DFT results

Task: estimate the LDA result for La2Ag4PbGa (R-3m) (+5.4% shear strain between [1-100] and [0001]).
Answer: density of electronic states g(E) within roughly 0.2 eV on either side of the Fermi level 0.306 states/eV per atom, E(ε) − E(0) 1.597 meV per atom and shear stress component 0.683 GPa

Task: estimate the PBE result for ScIn₅N₆ (Pmm2, orthorhombic).
Answer: volume per atom 15.8 Å3/atom